1. Fr2IrF6 (#139): r²SCAN shifted to the HSE06 gap no(589 nm) 1.60, refractive index along the c axis at 589 nm 1.57
2. C30H24CuN6O10S2 (P-1): r²SCAN+rVV10 shifted to the HSE06 gap RI at 589 nm (vibration direction 24° from a) 1.76, n (λ = 589 nm, E at 47° to b) 1.79, refractive index at 589 nm at 33° to the c axis 2.15
3. NiFe3Sn2(PO4)6 (#146): r²SCAN+U shifted to the HSE06 gap no(589 nm) 1.84, refractive index along the c axis at 589 nm 1.82
4. RbCaCuCl4 (#11): r²SCAN+rVV10 shifted to the HSE06 gap nb(589 nm) 1.73, refractive index at 589 nm at 41° to the c axis 1.75, RI at 589 nm (vibration direction 20° from a) 1.77
5. K2HgBrCl3 (#166): r²SCAN+rVV10 shifted to the HSE06 gap no(589 nm) 1.71, refractive index along the c axis at 589 nm 1.75
6. C10H10ClNO3 (#4): r²SCAN+rVV10 shifted to the HSE06 gap RI at 589 nm (vibration direction 38° from a) 1.67, nb(589 nm) 1.70, refractive index at 589 nm at 38° to the c axis 1.94
7. LiTlCrO4 (P63): r²SCAN shifted to the HSE06 gap no(589 nm) 2.15, refractive index along the c axis at 589 nm 2.17
8. C5H5AgO4 (#4): r²SCAN+rVV10 shifted to the HSE06 gap refractive index at 589 nm at 8° to the c axis 1.64, refractive index n for 589 nm light polarised nearly normal to the b–c plane 1.73, nb(589 nm) 1.75
9. CsRbRu2S4 (#8): r²SCAN+rVV10 shifted to the HSE06 gap real part of the refractive index for E ∥ a at 589 nm 2.30, n(589 nm, E ⊥ ab) 2.39, nb(589 nm) 3.93
10. KLaCr2O8 (P21/c): r²SCAN shifted to the HSE06 gap nb(589 nm) 2.05, RI at 589 nm (vibration direction 32° from a) 2.09, refractive index at 589 nm at 35° to the c axis 2.15
11. Rb2VO2F3 (#62): r²SCAN shifted to the HSE06 gap real part of the refractive index for E ∥ a at 589 nm 1.66, nb(589 nm) 1.85, refractive index along the c axis at 589 nm 1.61
12. BiCrI6 (C2): r²SCAN+U+rVV10 shifted to the HSE06 gap n(589 nm, E ⊥ ab) 2.96, nb(589 nm) 3.07, real part of the refractive index for E ∥ a at 589 nm 3.09
13. CsReBrCl3 (#40): r²SCAN+rVV10 shifted to the HSE06 gap real part of the refractive index for E ∥ a at 589 nm 1.53, nb(589 nm) 1.56, refractive index along the c axis at 589 nm 2.13
14. LiCaMgSiN3 (#12): r²SCAN shifted to the HSE06 gap refractive index at 589 nm at 4° to the c axis 2.07, refractive index n for 589 nm light polarised nearly normal to the b–c plane 2.10, nb(589 nm) 2.12
15. CsCoTiSe3 (#11): r²SCAN+rVV10 shifted to the HSE06 gap RI at 589 nm (vibration direction 31° from a) 3.05, nb(589 nm) 3.12, refractive index at 589 nm at 58° to the c axis 2.95
16. NbI3 (#12): r²SCAN+rVV10 shifted to the HSE06 gap refractive index at 589 nm at 12° to the c axis 4.04, n (λ = 589 nm, E at 30° to b) 2.29, RI at 589 nm (vibration direction 32° from a) 2.47
17. RbBa2PuBr8 (#47): r²SCAN+rVV10 shifted to the HSE06 gap real part of the refractive index for E ∥ a at 589 nm 1.78, nb(589 nm) 1.79, refractive index along the c axis at 589 nm 1.79
18. C19H15BrO3 (#2): r²SCAN+rVV10 shifted to the HSE06 gap n (λ = 589 nm, E at 48° to b) 1.65, n (λ = 589 nm, E at 42° to b) 1.97, RI at 589 nm (vibration direction 33° from a) 2.29
19. CdGaAlTeS3 (#1): r²SCAN+rVV10 shifted to the HSE06 gap refractive index at 589 nm at 26° to the c axis 2.52, RI at 589 nm (vibration direction 13° from a) 2.53, n (λ = 589 nm, E at 24° to b) 2.58
20. C5H15B10IO2 (#2): r²SCAN+rVV10 shifted to the HSE06 gap RI at 589 nm (vibration direction 32° from a) 1.76, RI at 589 nm (vibration direction 59° from a) 1.77, refractive index at 589 nm at 26° to the c axis 1.83
21. Cs2PdPoO6 (#164): r²SCAN shifted to the HSE06 gap no(589 nm) 1.95, refractive index along the c axis at 589 nm 2.43
22. BeBrCl (#46): r²SCAN+rVV10 shifted to the HSE06 gap real part of the refractive index for E ∥ a at 589 nm 1.77, nb(589 nm) 1.73, refractive index along the c axis at 589 nm 1.73
23. Rb2KAg3As2 (R-3m): r²SCAN+rVV10 shifted to the HSE06 gap no(589 nm) 3.53, refractive index along the c axis at 589 nm 3.09
24. C11H17N3O3 (#7): r²SCAN+rVV10 shifted to the HSE06 gap RI at 589 nm (vibration direction 32° from a) 1.54, nb(589 nm) 1.83, refractive index at 589 nm at 22° to the c axis 1.89